DFT results

cubic Hf$_3$Sn [Pm$\bar{3}$n] was studied in MS2 (remark: doubtful: it includes the strain energy of another functional's geometry), where its formation energy from the elements equals -0.29 eV per atom.